Simulation summary

compound, case, functional, remark, result
gas-phase reaction Hf(CH3O)(MeCp)2(CH3) + cyclo[OSiH2OSiH2] → Hf(OSiH2OSiH2CH3)(CH3O)(MeCp)2, second reactant: a molecular model of a siloxane ring of two Si; surface modeled: silica, PW6B95-D3(BJ)//ωB97X-D3(BJ), not checked against measurements, activation enthalpy at 298 K relative to the separated reactants on the singlet surface 12.7 kJ/mol
gas-phase reaction PH2(tBu) + H2O → PH2(OH) + isobutane, -, ωB97M(2)//PBE0-D3(BJ), not checked against measurements; the barrier from the reactants' complex may be much higher, "enthalpy of activation at 298 K (one step, relative to separated reactants) 304.0 kJ/mol"
gas-phase reaction BCl2(OiPr) → BHCl2 + Me2CO, -, PBE0-D3(BJ), not checked against measurements, "single-step enthalpy barrier at 298 K 202.2 kJ/mol; ΔS‡ (298 K, 1 bar), one step 3 J/(mol K)"
Ga(C2H5)3 + Si2H6 → GaH(C2H5)2 + CH3CH2SiH2SiH3 (gas-phase ligand exchange), -, r²SCAN-D4//ωB97X-D3(BJ), not checked against measurements, activation enthalpy at 298 K relative to the separated reactants on the singlet surface 88.1 kJ/mol
gas-phase reaction NbH(NMe2)4 → Nb(NMe2)3 + HNMe2, -, r²SCAN-D4//PBE0-D3(BJ), not checked against measurements; the saddle lies below the separated products; the products need a change of spin, single-step enthalpy barrier at 298 K 150.4 kJ/mol
gas-phase reaction (CH3)3CNH2 → CH3C(CH2)CH3 + NH3, -, optB88-vdW//PBE0-D3(BJ), the same calculation in ωB97M-V missed its lab check on main-group barriers, single-step activation enthalpy at 298 K 267.4 kJ/mol
gas-phase reaction ZnMe(OtBu) → ZnMe(OH) + Me2C=CH2, -, CCSD(T)//PBE0-D3(BJ), not checked against measurements, single-step enthalpy barrier at 298 K 257.2 kJ/mol
gas-phase reaction NbBr5 + NH3 → NbBr4(NH2) + HBr, -, r²SCAN-D4//PBE0-D3(BJ), not checked against measurements; the saddle lies below the separated products; the barrier from the reactants' complex may be much higher, "enthalpy of activation at 298 K (one step, relative to separated reactants) 27.7 kJ/mol"
gas-phase reaction Ta(NtBu)(NEt2)3 + NH3 → Ta(NtBu)(NH2)(NEt2)2 + HNEt2, -, ωB97M-V//PBE0-D3(BJ), not checked against measurements; the barrier from the reactants' complex may be much higher, "enthalpy of activation at 298 K (one step, relative to separated reactants) 32.3 kJ/mol; single-step Gibbs energy of the transition state relative to separated reactants at 298 K and 1 bar 86 kJ/mol; single-step Gibbs energy of the transition state relative to separated reactants at 500 K and 1 bar 120 kJ/mol; single-step Gibbs energy of the transition state relative to separated reactants at 700 K and 1 bar 153 kJ/mol"
gas-phase protolysis WOCl4 + (CH3)3CNH2 → WO((CH3)3CNH)Cl3 + HCl, -, ωB97M-V//ωB97X-D3(BJ), this method missed its lab check on activation energies, activation enthalpy at 298 K relative to the separated reactants on the singlet surface 22.4 kJ/mol
the gas-phase reaction AlH2I → AlH + HI, -, PBE0-D3(BJ)//ωB97M-V, not checked against measurements; the saddle lies below the separated products, single-step enthalpy barrier at 298 K 236.3 kJ/mol
addition reaction MoO2Cl2 + HCl → MoO(OH)Cl3 in the gas phase, -, r²SCAN-D4//ωB97X-D3(BJ), "not checked against measurements; part of the path wasn't followed, so the barrier may be higher", activation enthalpy at 298 K relative to the separated reactants on the singlet surface 44.5 kJ/mol
gas-phase reaction Sn(NEt2)4 + HF → SnF(NEt2)3 + HNEt2, -, r²SCAN-D4//PBE0-D3(BJ), not checked against measurements; the reactants first form a complex; the barrier from the reactants' complex may be much higher, "enthalpy of activation at 298 K (one step, relative to separated reactants) -66.1 kJ/mol"
gas-phase silylation Al(CH3CH(CH3)O)(CH3)2 + Si2H6 → Al(SiH3)(CH3)2 + SiH3OCH(CH3)2, -, PW6B95-D3(BJ)//ωB97X-D3(BJ), not checked against measurements; the saddle lies below the separated products, activation enthalpy at 298 K relative to the separated reactants on the singlet surface 29.5 kJ/mol
gas-phase reaction GaH2(OEt) → GaH2(OH) + C2H4, -, CCSD(T)//PBE0-D3(BJ), not checked against measurements, single-step enthalpy barrier at 298 K 264.9 kJ/mol
gas-phase reaction Bi(NMe2)3 + H2O → Bi(NMe2)2(OH) + HNMe2, -, ωB97M(2)//PBE0-D3(BJ), not checked against measurements; the barrier from the reactants' complex may be much higher, "enthalpy of activation at 298 K (one step, relative to separated reactants) 2.1 kJ/mol"